Relaxed structures from a DFT study of S on Zn's site at the S core of the 30° Shockley partial in ZnS (F-43m)

They can include metastable forms and reference structures, such as a clean host or a free molecule. Learned potentials proposed many of the starting structures, and made any amorphous part.

The defect in the dipole's cell (S289Zn287, charge -2), relaxed in r2SCAN:
576
Lattice="20.4859 -18.6917 0.9476 19.2474 18.6917 -1.1336 0 0 15.2456" pbc="T T T"
Zn 12.664 9.667 -0.463
Zn 25.907 9.785 -0.528
S 12.689 12.035 -0.462
S 25.901 12.081 -0.49
S 21.561 5.841 -0.364
Zn 17.104 6.577 -0.364
Zn 23.737 6.651 -0.424
S 17.104 8.923 -0.399
S 23.718 8.964 -0.442
Zn 19.303 9.714 -0.394
S 19.317 12.047 -0.375
Zn 14.909 12.793 -0.389
Zn 21.527 12.856 -0.404
Zn 21.617 3.516 -0.278
S 21.55 15.178 -0.338
Zn 17.177 15.935 -0.3
S 24.034 -0.399 -0.078
Zn 19.629 0.394 -0.092
Zn 26.157 0.446 -0.104
Zn 12.972 0.322 -0.044
Zn 17.568 -2.724 0.089
Zn 24.201 -2.739 0.113
S 15.414 -3.526 0.168
S 28.748 -3.445 0.219
Zn 28.736 -5.84 0.308
S 13.278 -6.667 0.368
Zn 11.034 -2.717 0.417
Zn 8.862 -5.805 0.544
Zn 30.987 -2.783 0.538
S 8.837 -3.53 0.615
S 35.434 -3.548 0.627
Zn 4.535 -2.692 0.734
S 31.172 -0.4 0.806
S 37.748 -0.413 0.765
Zn 8.98 0.257 0.772
Zn 35.591 0.384 0.805
S 4.538 -0.372 0.873
Zn 2.404 0.415 0.925
S 35.734 2.713 0.985
Zn 4.85 3.505 1.097
Zn 31.467 3.611 1.114
S 9.318 2.65 1.204
S 31.446 5.901 1.184
Zn 29.252 0.634 1.315
S 29.253 2.877 1.349
Zn 7.127 6.578 1.264
S 11.559 5.746 1.41
Zn 27.026 6.707 1.356
S 27.017 9.001 1.368
Zn 24.824 12.892 1.428
Zn 11.548 3.324 1.451
S 18.25 5.827 1.548
S 24.86 5.866 1.479
Zn 13.752 6.527 1.489
Zn 20.434 6.616 1.54
S 13.776 8.899 1.451
S 20.419 8.945 1.511
Zn 15.98 9.676 1.503
Zn 22.613 9.752 1.47
S 16.007 12.027 1.516
S 22.616 12.069 1.495
Zn 18.22 12.817 1.533
S 16.13 2.711 1.603
S 22.747 2.726 1.636
Zn 18.302 3.489 1.632
Zn 24.891 3.556 1.557
S 18.256 15.155 1.598
Zn 20.481 15.965 1.575
S 14.199 -0.417 1.849
S 20.758 -0.395 1.826
S 27.327 -0.382 1.832
Zn 16.327 0.377 1.802
Zn 22.91 0.403 1.813
S 23.071 -15.936 2.033
S 18.702 -3.504 2.003
S 25.359 -3.485 2.038
Zn 20.876 -2.727 1.983
Zn 18.702 -15.17 2.062
S 18.758 -12.839 2.13
S 25.369 -12.824 2.128
Zn 20.973 -12.051 2.103
S 20.984 -9.712 2.121
Zn 23.194 -8.945 2.127
S 23.186 -6.596 2.09
Zn 18.745 -5.829 2.089
Zn 25.39 -5.845 2.128
Zn 27.565 -2.754 2.088
Zn 14.263 -2.727 2.06
Zn 14.412 -12.033 2.216
S 27.618 -9.732 2.2
Zn 16.586 -8.932 2.168
S 16.563 -6.618 2.151
S 29.846 -6.611 2.231
S 14.394 -9.731 2.259
Zn 29.835 -8.996 2.281
Zn 12.164 -5.86 2.275
S 12.142 -3.588 2.271
Zn 9.973 -8.908 2.392
S 9.957 -6.619 2.438
Zn 32.072 -5.894 2.386
S 32.105 -3.523 2.447
Zn 34.348 -2.777 2.534
Zn 7.807 -2.639 2.534
S 5.582 -3.499 2.633
S 7.86 -0.374 2.723
S 34.467 -0.426 2.698
Zn 32.344 0.43 2.735
Zn 38.864 0.395 2.677
S 1.288 -0.389 2.821
Zn 5.745 0.372 2.752
Zn 34.693 3.528 2.901
S 5.926 2.737 3.009
S 32.475 2.738 3.003
Zn 8.219 3.365 3.1
Zn 30.352 6.699 3.104
S 8.219 5.783 3.171
Zn 28.12 3.654 3.267
S 28.146 5.936 3.25
Zn 10.439 6.519 3.294
S 10.452 8.911 3.252
Zn 12.663 9.663 3.348
Zn 25.912 9.793 3.285
S 12.688 12.032 3.349
S 25.908 12.091 3.324
S 12.768 2.657 3.41
S 14.913 5.802 3.408
S 21.565 5.844 3.448
Zn 17.104 6.578 3.446
Zn 23.74 6.655 3.388
S 17.104 8.924 3.412
S 23.723 8.969 3.37
Zn 19.304 9.715 3.417
S 19.318 12.049 3.436
Zn 14.908 12.792 3.421
Zn 21.529 12.856 3.409
S 10.93 -0.543 3.472
S 26.013 2.753 3.468
Zn 14.942 3.441 3.487
Zn 21.619 3.519 3.533
S 21.549 15.181 3.473
Zn 17.177 15.934 3.508
S 19.455 2.724 3.551
S 17.481 -0.396 3.717
S 24.036 -0.397 3.737
Zn 12.988 0.287 3.746
Zn 19.629 0.396 3.713
Zn 26.159 0.449 3.709
Zn 21.996 -15.167 3.938
S 22.015 -3.497 3.902
Zn 17.56 -2.72 3.898
Zn 24.202 -2.737 3.926
S 19.766 -15.96 3.961
S 22.054 -12.823 4.007
Zn 24.281 -12.059 4.026
Zn 17.683 -12.047 4.043
S 24.298 -9.703 4.038
Zn 19.883 -8.937 4.028
S 19.866 -6.606 3.998
S 26.522 -6.587 4.046
Zn 22.059 -5.836 3.99
S 15.403 -3.512 3.975
S 28.748 -3.444 4.031
S 15.477 -12.847 4.111
S 17.684 -9.723 4.07
Zn 26.517 -8.956 4.091
Zn 15.438 -5.819 4.055
Zn 28.736 -5.839 4.12
Zn 13.288 -8.929 4.172
S 13.267 -6.636 4.183
Zn 11.06 -2.674 4.224
S 11.082 -9.699 4.284
Zn 8.87 -5.789 4.364
S 8.848 -3.507 4.436
S 35.434 -3.549 4.436
Zn 30.987 -2.782 4.35
Zn 4.529 -2.692 4.55
S 31.172 -0.4 4.618
S 37.748 -0.414 4.571
Zn 35.591 0.383 4.615
S 4.569 -0.366 4.66
Zn 2.42 0.41 4.725
S 35.735 2.712 4.796
Zn 4.84 3.507 4.904
Zn 31.468 3.613 4.925
Zn 9.498 0.297 5.031
S 9.355 2.69 5.048
S 31.447 5.904 4.994
Zn 29.253 0.636 5.127
Zn 7.124 6.583 5.053
S 29.254 2.879 5.16
S 11.568 5.776 5.224
Zn 27.027 6.713 5.167
S 27.022 9.009 5.18
Zn 24.826 12.893 5.244
Zn 11.588 3.38 5.281
S 24.863 5.869 5.291
Zn 13.767 6.54 5.303
S 13.779 8.908 5.262
S 20.421 8.947 5.322
Zn 15.983 9.68 5.314
Zn 22.615 9.755 5.282
S 16.007 12.03 5.327
S 22.618 12.072 5.308
Zn 18.22 12.819 5.344
S 16.134 2.719 5.417
S 22.747 2.727 5.448
Zn 18.306 3.495 5.443
Zn 24.891 3.558 5.368
S 18.251 5.832 5.36
Zn 20.436 6.619 5.351
S 18.253 15.156 5.408
Zn 20.477 15.967 5.387
S 14.222 -0.405 5.637
S 20.75 -0.392 5.638
S 27.328 -0.381 5.644
Zn 16.344 0.384 5.6
Zn 22.904 0.404 5.625
S 23.071 -15.94 5.84
S 18.697 -3.5 5.813
Zn 20.871 -2.724 5.795
Zn 18.703 -15.171 5.873
S 18.759 -12.839 5.942
S 25.369 -12.825 5.93
Zn 20.972 -12.051 5.916
S 20.985 -9.712 5.933
Zn 23.194 -8.944 5.941
S 23.187 -6.596 5.903
Zn 18.742 -5.826 5.9
Zn 25.39 -5.844 5.941
S 25.36 -3.484 5.851
Zn 27.566 -2.753 5.9
Zn 14.237 -2.717 5.868
Zn 14.412 -12.027 6.025
S 27.618 -9.732 6.001
Zn 16.585 -8.925 5.979
S 16.56 -6.611 5.959
S 29.847 -6.615 6.042
S 14.393 -9.724 6.065
Zn 29.838 -9.001 6.094
Zn 12.163 -5.781 6.089
S 12.108 -3.512 6.126
Zn 9.978 -8.893 6.204
S 9.968 -6.603 6.25
Zn 32.072 -5.896 6.198
S 32.106 -3.525 6.258
Zn 34.349 -2.778 6.345
S 5.574 -3.494 6.449
Zn 7.8 -2.666 6.367
S 7.8 -0.371 6.54
S 34.469 -0.427 6.509
Zn 32.346 0.43 6.546
Zn 38.864 0.395 6.481
S 1.288 -0.388 6.617
Zn 5.68 0.412 6.586
Zn 34.693 3.528 6.71
S 32.476 2.738 6.813
S 5.917 2.76 6.816
S 10.917 -0.404 6.91
Zn 8.199 3.449 6.919
Zn 30.352 6.7 6.914
S 8.212 5.831 6.972
Zn 28.119 3.654 7.077
S 28.146 5.936 7.061
Zn 10.447 6.522 7.126
S 10.454 8.915 7.067
Zn 25.916 9.802 7.096
S 25.92 12.101 7.136
S 12.779 2.694 7.23
S 14.916 5.811 7.223
Zn 23.741 6.657 7.199
S 17.104 8.926 7.224
S 23.727 8.971 7.181
Zn 12.664 9.665 7.163
Zn 19.303 9.715 7.229
S 12.689 12.033 7.161
S 19.314 12.048 7.247
Zn 14.908 12.792 7.234
Zn 21.524 12.856 7.221
S 26.013 2.753 7.279
Zn 14.958 3.454 7.309
Zn 21.618 3.518 7.345
S 21.565 5.844 7.259
Zn 17.107 6.582 7.259
S 21.539 15.179 7.284
Zn 17.178 15.935 7.321
S 19.453 2.724 7.363
S 17.466 -0.393 7.534
S 24.033 -0.397 7.548
Zn 12.956 0.336 7.507
Zn 19.617 0.395 7.528
Zn 26.156 0.448 7.52
S 22.013 -3.497 7.713
Zn 17.553 -2.719 7.707
Zn 24.201 -2.737 7.737
S 19.767 -15.96 7.771
Zn 21.998 -15.168 7.751
S 22.058 -12.824 7.816
Zn 24.286 -12.063 7.838
S 24.301 -9.707 7.848
Zn 19.883 -8.937 7.84
S 19.865 -6.605 7.808
Zn 22.058 -5.836 7.802
S 15.395 -3.507 7.783
S 28.749 -3.446 7.842
S 15.477 -12.846 7.918
Zn 17.683 -12.046 7.854
S 17.684 -9.722 7.878
Zn 26.521 -8.964 7.903
S 26.524 -6.592 7.856
Zn 15.435 -5.814 7.866
Zn 28.736 -5.84 7.931
Zn 13.287 -8.924 7.976
S 13.264 -6.631 7.981
S 11.083 -9.698 8.093
Zn 8.89 -5.768 8.172
S 35.434 -3.548 8.248
Zn 30.988 -2.783 8.161
Zn 10.937 -2.395 8.16
S 8.842 -3.485 8.261
Zn 4.519 -2.686 8.373
S 31.172 -0.401 8.428
S 37.753 -0.413 8.38
Zn 35.595 0.383 8.425
S 4.531 -0.364 8.471
Zn 2.393 0.415 8.537
Zn 8.975 0.313 8.598
S 35.736 2.712 8.606
Zn 4.847 3.505 8.741
Zn 31.468 3.611 8.735
S 9.272 2.702 8.828
S 31.447 5.901 8.803
Zn 29.252 0.634 8.937
Zn 7.128 6.577 8.891
S 29.253 2.877 8.97
S 11.553 5.734 9.042
Zn 27.025 6.708 8.978
S 27.017 9.002 8.99
Zn 11.529 3.287 9.103
S 24.86 5.866 9.102
Zn 13.743 6.521 9.118
S 13.774 8.896 9.075
S 20.416 8.941 9.133
Zn 15.977 9.674 9.127
Zn 22.609 9.746 9.092
S 16.005 12.025 9.14
S 22.606 12.061 9.118
Zn 24.814 12.882 9.053
S 16.13 2.707 9.232
Zn 24.889 3.555 9.179
S 18.248 5.825 9.171
Zn 20.432 6.613 9.162
Zn 18.217 12.817 9.157
S 18.251 15.155 9.221
Zn 20.476 15.966 9.203
S 22.745 2.725 9.259
Zn 18.301 3.487 9.257
S 20.746 -0.394 9.449
Zn 16.308 0.365 9.419
Zn 22.9 0.402 9.436
S 14.17 -0.403 9.457
S 27.327 -0.383 9.454
S 18.694 -3.501 9.621
Zn 20.869 -2.726 9.605
S 23.069 -15.937 9.652
Zn 18.704 -15.171 9.683
S 25.37 -12.824 9.744
Zn 20.975 -12.052 9.727
S 20.986 -9.713 9.744
S 23.187 -6.598 9.713
Zn 18.742 -5.826 9.71
S 25.36 -3.487 9.661
Zn 27.566 -2.755 9.711
Zn 14.242 -2.716 9.683
S 10.918 -0.4 9.688
S 18.76 -12.839 9.752
Zn 14.412 -12.03 9.833
S 27.618 -9.732 9.816
Zn 16.585 -8.927 9.788
Zn 23.196 -8.947 9.752
S 16.559 -6.613 9.767
Zn 25.391 -5.847 9.751
S 14.393 -9.728 9.868
Zn 29.836 -8.997 9.907
S 29.847 -6.612 9.853
Zn 12.156 -5.834 9.899
S 12.116 -3.563 9.899
Zn 9.973 -8.904 10.013
Zn 32.072 -5.894 10.01
S 9.957 -6.616 10.063
S 32.107 -3.524 10.069
Zn 34.35 -2.777 10.157
Zn 7.752 -2.624 10.174
S 5.545 -3.516 10.265
S 34.471 -0.426 10.319
Zn 38.863 0.395 10.297
S 1.286 -0.388 10.439
S 7.721 -0.398 10.4
Zn 5.66 0.383 10.428
Zn 32.347 0.429 10.357
Zn 34.694 3.527 10.521
S 5.912 2.745 10.639
S 32.476 2.737 10.624
Zn 30.351 6.692 10.725
Zn 8.234 3.352 10.815
S 8.21 5.8 10.791
Zn 28.118 3.65 10.888
S 28.144 5.931 10.871
Zn 10.43 6.515 10.928
S 10.452 8.914 10.875
Zn 25.907 9.784 10.908
S 25.898 12.078 10.947
S 12.76 2.647 11.047
S 14.911 5.797 11.032
Zn 23.736 6.649 11.011
S 17.102 8.92 11.034
S 23.718 8.961 10.993
Zn 12.661 9.664 10.972
Zn 19.301 9.711 11.04
S 12.688 12.033 10.972
Zn 14.907 12.792 11.045
Zn 21.523 12.854 11.032
S 26.011 2.75 11.09
Zn 14.928 3.436 11.112
S 21.561 5.839 11.071
Zn 17.1 6.573 11.068
S 19.313 12.044 11.059
S 21.537 15.175 11.1
Zn 17.177 15.935 11.133
S 19.451 2.72 11.175
Zn 21.615 3.514 11.157
S 17.459 -0.396 11.346
Zn 19.612 0.391 11.337
Zn 26.156 0.446 11.33
S 24.032 -0.399 11.358
Zn 13.024 0.3 11.426
S 22.012 -3.499 11.522
Zn 17.555 -2.721 11.519
Zn 24.2 -2.74 11.547
S 19.765 -15.96 11.583
Zn 21.997 -15.168 11.564
S 22.058 -12.824 11.629
Zn 19.883 -8.939 11.65
S 19.865 -6.606 11.618
Zn 22.059 -5.838 11.612
S 15.397 -3.514 11.591
S 15.477 -12.847 11.728
Zn 24.289 -12.066 11.654
Zn 17.684 -12.048 11.664
S 17.683 -9.724 11.688
S 24.301 -9.708 11.66
Zn 26.522 -8.963 11.715
S 26.524 -6.591 11.668
Zn 15.436 -5.823 11.675
Zn 28.737 -5.84 11.743
S 28.749 -3.445 11.653
Zn 13.29 -8.947 11.785
S 13.271 -6.656 11.788
S 10.913 -0.502 11.815
S 11.081 -9.706 11.903
Zn 11.048 -2.778 11.881
Zn 8.855 -5.794 11.986
Zn 30.988 -2.783 11.973
S 8.83 -3.525 12.054
S 35.434 -3.548 12.06
Zn 4.519 -2.687 12.189
S 31.173 -0.401 12.24
S 37.75 -0.413 12.195
Zn 35.593 0.384 12.237
S 4.519 -0.372 12.328
Zn 2.391 0.414 12.366
S 35.734 2.713 12.418
Zn 4.846 3.495 12.547
Zn 31.467 3.609 12.546
S 31.446 5.899 12.615
Zn 29.252 0.632 12.748
S 9.34 2.664 12.684
Zn 7.132 6.574 12.687
S 29.253 2.875 12.781
S 11.575 5.784 12.846
Zn 27.024 6.701 12.79
S 27.015 8.995 12.802
Zn 11.493 3.363 12.887
S 24.858 5.862 12.914
Zn 13.763 6.543 12.926
S 13.782 8.912 12.885
S 20.417 8.943 12.944
Zn 15.985 9.681 12.937
Zn 22.611 9.752 12.903
S 22.614 12.068 12.929
Zn 24.822 12.901 12.861
S 16.128 2.708 13.039
Zn 24.889 3.552 12.991
S 18.247 5.826 12.982
Zn 20.431 6.615 12.974
S 16.008 12.031 12.951
Zn 18.22 12.819 12.968
S 18.251 15.156 13.034
Zn 20.476 15.966 13.015
S 22.744 2.723 13.071
Zn 18.299 3.489 13.066
Zn 22.901 0.4 13.245
S 14.223 -0.428 13.332
S 20.746 -0.395 13.257
S 27.327 -0.383 13.265
Zn 16.343 0.376 13.252
S 18.697 -3.503 13.431
Zn 20.871 -2.727 13.415
S 23.063 -15.938 13.467
Zn 18.704 -15.171 13.495
Zn 20.975 -12.053 13.538
S 23.187 -6.598 13.524
Zn 18.742 -5.829 13.521
S 25.36 -3.487 13.472
Zn 27.565 -2.755 13.522
Zn 14.269 -2.738 13.507
S 18.759 -12.839 13.563
S 25.371 -12.828 13.559
Zn 14.412 -12.036 13.645
S 20.986 -9.713 13.555
S 27.618 -9.732 13.628
Zn 16.585 -8.931 13.599
Zn 23.196 -8.948 13.563
S 16.56 -6.617 13.577
Zn 25.391 -5.848 13.563
S 14.394 -9.734 13.683
Zn 29.836 -8.999 13.716
S 29.847 -6.612 13.665
Zn 12.167 -5.887 13.714
S 12.157 -3.619 13.736
Zn 9.971 -8.918 13.824
Zn 32.072 -5.895 13.821
S 9.956 -6.631 13.87
S 32.106 -3.524 13.881
Zn 34.349 -2.777 13.968
Zn 7.817 -2.563 13.984
S 5.592 -3.495 14.068
S 34.47 -0.426 14.132
S 7.829 -0.318 14.068
Zn 38.857 0.396 14.113
Zn 5.736 0.372 14.238
Zn 32.346 0.429 14.169
S 1.277 -0.389 14.262
Zn 34.693 3.528 14.334
S 32.475 2.737 14.436
S 5.924 2.753 14.452
Zn 8.234 3.423 14.5
Zn 30.351 6.69 14.538
S 8.211 5.83 14.613
Zn 28.119 3.649 14.7
S 28.144 5.93 14.684
Zn 10.439 6.523 14.73
S 10.454 8.92 14.689
S 12.766 2.666 14.833
S 14.915 5.803 14.843
S 26.012 2.75 14.902
Zn 14.936 3.442 14.921
S 19.453 2.721 14.986
S 10.935 -0.56 15.094
S 17.481 -0.4 15.169
S 22.013 -3.498 15.333
S 19.764 -15.959 15.396
Zn 21.996 -15.167 15.376
S 22.057 -12.823 15.442
S 19.865 -6.607 15.43
Zn 22.058 -5.838 15.422
S 15.476 -12.847 15.543
Zn 24.289 -12.065 15.462
Zn 17.683 -12.048 15.476
S 17.682 -9.724 15.501
S 24.301 -9.707 15.473
Zn 26.522 -8.966 15.526
Zn 19.882 -8.939 15.461
S 26.523 -6.593 15.481
Zn 15.443 -5.833 15.491
Zn 13.292 -8.957 15.604
S 11.081 -9.708 15.718
